First-principles data

r2SCAN gives Ru (hcp) sigma-7 (21-30)[0001] symmetric tilt boundary containing Si (solute swapped for a Ru atom 1.1 Å from the plane of the boundary, one per 0.61 nm² of boundary area) (remark: this method missed its lab check) an energy of the segregated solute minus that of the solute on a substitutional site in bulk Ru of -0.52 eV.